Computed values

B2 NiAl, substitutional indium impurity at the aluminum site by DFT-r2SCAN (remark: not checked against measurements) -> relaxation volume 7.2 Å^3, dE_f/dε for biaxial strain in the (001) plane, tension positive -57 meV/%, strain derivative of the defect formation energy under uniaxial tension along [100] -18 meV/%
sapphire (Al2O3), complex formed by a substitutional carbon impurity at the oxygen site and a substitutional lanthanum impurity at the aluminum site, charge 0, C1 symmetry by PBEsol at r²SCAN's lattice -> bond length r(C–O) in the defect centre 1.669 Å
a-InGaZnO4 cooled at a rate of 3 × 10¹² K/s, O atom (bonded to 3 In and 1 Zn; 3.62 Å from the defect) at interstitial H (charge -1; as a hydroxyl; nearest metals Ga at 2.5 Å, Zn at 2.5 Å, In at 2.6 Å, In at 2.6 Å and Zn at 3.3 Å) by DFT-r2SCAN (remark: not checked against measurements; a learned potential made the glass; it may ionize in a larger cell; metals trap two of the electrons, and in HSE06 such forms are almost never as stable as charge +1; without the cell's charged background, about 0.2 eV higher per unit of positive charge; with the core hole its sign may differ) -> O 1s BE shift (initial state only) vs. mean O BE of the defect-free film 0.71 eV, change in the atom's initial-state O 1s binding energy on introducing the defect 0.01 eV
Si-O hydrolysis in Si(NH2)3-OSiH3 (SiON cluster model, aqueous, H3PO4-assisted), 3 further explicit waters, etchant at 1 mol/L, associative path by r²SCAN-D4/SMD//B3LYP-D4 (remark: this method missed its lab check; probably overstates the barrier, as another protonated group would leave first) -> Δ‡G at 25 °C (greatest increase from the reactants or any preceding local minimum, counting those off the path) 92.8 kJ mol⁻¹, decadic logarithm of the Eyring–Polanyi rate per bond in s⁻¹ at 25 °C with etchant at 1 mol dm⁻³ -3.5
first transition state in the aqueous cleavage of the Ga-O bond of Ga(OH)2(H2O)-OSi(OH)3 (a cluster model of a silicate of Ga) by F⁻, 3 further explicit waters, etchant at 1 mol/L, a path on which the metal first binds the new group; at this point: Ga-F forms by B3LYP-D4/C-PCM -> Ga(central)–O(leaving) bond length 1.840 Å, abs(ν_imag) 88 cm-1, gallium–fluorine separation along the forming bond 2.744 Å, ∠(incoming group···central atom–leaving group) 86 °
clean m-ZrO2(-111), F atom (bonded to Zr of the surface) of reacted HF (split into F (on Zr) and H (on O)), coverage 0.75 per nm² by r²SCAN ΔSCF on r²SCAN+rVV10 geometries (remark: its lab check passed, but had no case like this; other products may be lower) -> E_B(F 1s) (adsorbate-free surface E_vac = 0, calibrated to one experimental line) 689.01 eV
amorphous SiO2 surface bearing 4.1 OH groups per nm², reaction O-H* + SiMe3(NEt2) → O-SiMe3* + HNEt2 (SiMe3(NEt2) = (diethylamino)trimethylsilane), 1.45 nm² cell by r²SCAN+rVV10 (remark: this method missed its lab check on barriers; one patch of a glass that a learned potential made; the adsorbed and transition states count from slightly different forms of the surface; the reference surface relaxed to a lower form; the slab has a lower form) -> activation barrier relative to the adsorbed state 0.40 eV
monoclinic HfO2 in P21/c, hydrogen interstitial, charge +1, C1 symmetry by HSE06 at r²SCAN's lattice -> bond length r(H–O) in the defect centre 0.976 Å, d(H···O) from the defect H to the closest acceptor it faces 1.919 Å
elementary step CH2N* + * → CH2* + N* on Ni(111) by harmonic transition-state theory on RPBE//rev-vdW-DF2 -> log10 of the forward rate constant in s⁻¹ at 200 °C -2.4, log10 of the forward rate constant in s⁻¹ at 300 °C 0.3, log10 of the forward rate constant in s⁻¹ at 400 °C 2.2, log10 of the reverse rate constant in s⁻¹ at 300 °C, per site at unit coverages 3.2
amorphous oxide of Ga and Zn in the atomic ratio 1:2, Zn atom (bonded to 4 O; to 5 O without the defect; 3.85 Å from the defect) at an O vacancy holding one H (charge +1; as H on metal; the missing O was bonded to 2 Ga and 1 Zn; nearest metals Ga at 1.7 Å, Zn at 2.9 Å, Ga at 3.0 Å, Zn at 3.4 Å and Zn at 3.4 Å) by LAK on r²SCAN geometries (remark: such values missed their lab check; a learned potential made the glass) -> ⁶⁷Zn quadrupole coupling constant (C_Q) -27.4 MHz
EtSH adsorbed on amorphous Si3N4 with 4.3 NH2 and 4.3 NH per nm², coverage 0.86 per nm², intact by CCSD(T)-corrected RPA+rSE//r²SCAN+rVV10 (remark: not checked against measurements; one small patch, and a learned potential made the glass; the surface is metastable, as it has a lower form) -> adsorption energy E_ads (negative = exothermic) -0.56 eV
CH3C adsorbed on Ru(0001) by RPBE//rev-vdW-DF2 (remark: the same calculation in rev-vdW-DF2 missed its lab check) -> formation energy referenced to gas-phase CH4 and H2 1.51 eV
unmodified copper (111), ordered monolayer of the sulfonic acid C12H26O3S (R-SO3H → RSO3* + ½ H2, R = dodecyl), 3.64 molecules per nm², 1 per cell by rev-vdW-DF2 (remark: this kind of calculation missed its lab check; such tilts were far too large) -> chain tilt angle from the surface normal 52 °
gas-phase reaction In(hmds)3 → In(hmds)2 + hmds, hmds: bis(trimethylsilyl)amido by a collision-limit estimate on r²SCAN-D4//PBE0-D3(BJ) (remark: not checked against measurements) -> log10 k_∞ (s⁻¹), upper bound, 200 °C -10.8, log10 k_∞ (s⁻¹), upper bound, 300 °C -4.8, log10 k_∞ (s⁻¹), upper bound, 400 °C -0.5
Ta in Im-3m, substitutional ruthenium atom by PBEsol on r²SCAN geometries (remark: not checked against measurements) -> solution energy of Ru relative to bulk Ru -1.05 eV
LiRuIn2 in Fm-3m, (111) top surface, current along [10-1], single crystal with fully diffuse surfaces by r²SCAN + a Boltzmann size-effect model (remark: not checked against measurements; its bulk resistivity comes from a calculation that missed its lab check) -> electrical resistivity at T = 295 K for a square cross-section interconnect line with 5 nm width 29.9 uOhm cm, electrical resistivity at T = 295 K for a square cross-section interconnect line with 10 nm width 20.5 uOhm cm, electrical resistivity at T = 295 K for a square cross-section interconnect line with 20 nm width 15.7 uOhm cm
amorphous oxide of In and Zn in the atomic ratio 5:1, O atom (bonded to 4 In at 2.17 to 2.31 Å) (the lower in coupling of 2 such), defect-free, quenched sample 2 by DFT-r2SCAN (remark: such values missed their lab check; a learned potential made the glass) -> C_Q(¹⁷O) -2.48 MHz, asymmetry η_Q of the quadrupole coupling tensor 0.33
a-In–Ga–Zn–O with cation ratio In:Ga:Zn = 2:2:1, O atom (bonded to 2 In and 1 Zn at 1.97 to 2.09 Å), defect-free, quenched sample 5 by HSE06 on r²SCAN geometries (remark: such values missed their lab check; a learned potential made the glass) -> C_Q(¹⁷O) 4.55 MHz
F occupying the oxygen site in amorphous 4:1:1 In-Ga-Zn oxide, charge -1, as a fluoride ion, with two electrons trapped near it, with F bonded to Ga at 2.16 Å, In at 2.17 Å, In at 2.33 Å by DFT-r2SCAN (remark: a learned potential made the glass; in a larger cell the conduction band may take its electrons) -> highest harmonic frequency from a partial Hessian of the defect atoms only 349 cm-1, Bader charge on that F atom -0.82 e
a-In–Ga–Zn–O with cation ratio In:Ga:Zn = 3:1:2, O atom (bonded to 2 In, 1 Ga and 1 Zn; 3.09 Å from the defect) at interstitial H (charge -1; as H on metal; nearest metals Ga at 1.8 Å, In at 1.8 Å, Zn at 2.9 Å, In at 3.0 Å and In at 3.3 Å) by DFT-r2SCAN (remark: such values missed their lab check; a learned potential made the glass; usually not the lowest form at this charge) -> C_Q(¹⁷O) -1.52 MHz, asymmetry η_Q of the quadrupole coupling tensor 0.84
gaseous Rh(NH2), name: amidorhodium by PBE0-D3(BJ)//ωB97X-D3(BJ) (remark: not checked against measurements) -> vertical ionization potential 7.40 eV, adiabatic IE 7.41 eV, EA_vert 0.66 eV, adiabatic electron affinity EA_ad 0.74 eV
bromellite (BeO), beryllium vacancy, in its lowest form at each charge by DFT-r2SCAN (remark: not checked against measurements) -> relaxation volume in charge state -2 with the Fermi level at the valence band maximum 5.1 Å^3, defect relaxation volume in charge state -2 at E_F = E_CBM -10.7 Å^3, change in formation energy per unit tensile biaxial strain in the (001) plane for charge state -2 with the Fermi level at the valence band maximum -245 meV/%, linear coefficient of E_f(ε) for uniaxial stress in the [100] direction, ε > 0 in tension, charge state -2, ε_F at the VBM -92 meV/%
Ta in place of one Ir atom 2.2 Å below the Ir(111) surface by rev-vdW-DF2 (remark: this method missed its lab check on pure metals) -> E_sub (Ta replacing Ir, solid Ta and Ir as references) -2.85 eV, impurity segregation energy, E(this site) − E(same site type 4.4 Å deep) -0.61 eV
Ru2Al3 in I4/mmm, native ruthenium interstitial by DFT-PBEsol (remark: not checked against measurements; uses lower magnetic states in which it wasn't relaxed) -> effective defect formation energy in the stoichiometric compound at 300 °C 6.12 eV
gas-phase ligand exchange Cu(iPr-amd) + SiH3N(CH3)2 → Cu(N(CH3)2) + SiH3N(C(CH3)(NCH(CH3)2))(CH(CH3)2), iPr-amd: N,N'-diisopropylacetamidinate by ωB97X-D3(BJ) -> interatomic distance R(Cu-N) of the newly created bond in the first product 1.83 Å, Mayer bond order between the newly bonded Cu and N atoms in the first product 0.94, charge on Cu in the first product from Hirshfeld population analysis 0.36 e, length of the new silicon–nitrogen bond in the second reaction product 1.77 Å, Mayer bond order between the newly bonded Si and N atoms in the second product 1.14, Hirshfeld charge at the Si center of the second product 0.31 e
a-In–Ga–Zn–O with cation ratio In:Ga:Zn = 2:1:1, O atom (bonded to 1 In, 2 Ga and 1 Zn; 2.80 Å from the defect) at an O vacancy (charge +2; the missing O was bonded to 2 In and 1 Ga; nearest metals In at 2.2 Å, Ga at 2.7 Å, Zn at 2.7 Å, In at 2.7 Å and Zn at 3.0 Å) by DFT-r2SCAN (remark: not checked against measurements; a learned potential made the glass; without the cell's charged background, about 0.2 eV higher per unit of positive charge; with the core hole its sign may differ) -> O 1s BE shift (initial state only) vs. mean O BE of the defect-free film 0.87 eV, change in the atom's initial-state O 1s binding energy on introducing the defect 0.18 eV
slab model of the orthorhombic Pca21 Hf0.5Zr0.5O2 (001) surface (free-standing, 6 cation layers), polar axis c, Hf and Zr in alternate planes, 1×2 cell, with 1 × (F⁻ added on the positive face and O replaced by F on the negative face) per 53 Å² cell by LDA on r²SCAN+rVV10 geometries (remark: not checked against measurements; includes the effect of the field from its faces' net charge) -> surface excess energy per unit area, averaged over the top and bottom surfaces and referenced to the crystal and free HF and H2O at 0 K 1.622 J/m^2, excess energy over the bulk monoclinic (P21/c) polymorph and free HF and H2O molecules at 0 K 490.2 meV per cation
first intermediate in the aqueous cleavage of the Si-Ge bond of Si(OSiH3)3-GeH3 (a cluster model of SiGe under its native oxide) by F⁻, 3 further explicit waters, etchant at 1 mol/L, associative path; at this point: adduct by B3LYP-D4/C-PCM -> Si(central)–Ge(leaving) bond length 2.399 Å, Si-F bond length (entering group) 1.759 Å, ∠(new bond, bond to LG) 86 °
gas-phase reaction SnH3(OiPr) → SnH3 + OiPr by PBE0-D3(BJ) -> R(Sn-O_LG) in the reactant, LG = leaving group 1.970 Å, total Wiberg-Mayer bond index to the leaving ligand 0.73, k_rel (relaxed force constant) of the bond undergoing dissociation 313 N/m, atoms-in-molecules (AIM) charge on the leaving ligand in the reactant -0.65 e, vertical electronic dissociation energy (unrelaxed fragments) 328 kJ mol⁻¹
peroxide state of self-trapped holes (charge +2) in amorphous Ga-Zn oxide with cation ratio Ga:Zn = 1:1, on atoms within a few Å of an O site at the top of the valence band, originally bonded to Zn at 1.86 Å, Ga at 1.97 Å, Zn at 2.01 Å, Zn at 2.01 Å by DD-PBE0 (remark: a learned potential made the glass; not checked against measurements, and a related check on crystals missed; one site in one model) -> (2+/0) charge transition level below the CBM 2.33 eV, (2+/0) charge transition level above the VBM 1.49 eV
reaction Si2H6* → SiH3SiH2* + H* on Si-terminated CoSi2(111) precovered with 3.6 CO per nm², 1.12 nm² cell by optB88-vdW//rev-vdW-DF2 (remark: not checked against measurements) -> ΔE_rxn (species adsorbed separately) -0.43 eV
3-cation-layer free-standing (0001) slab of hexagonal wurtzite AlN (P63mc), 2×2 cell, with 3 × (OH⁻ added on the positive face and H⁺ added on the negative face) per 33 Å² cell by LDA on r²SCAN+rVV10 geometries (remark: not checked against measurements) -> surface energy γ (mean of both faces, relative to the crystal and free H2O at 0 K) -0.26 J/m^2, E_rel (refs. bulk P63mc WZ and free H2O, 0 K) -89.8 meV per cation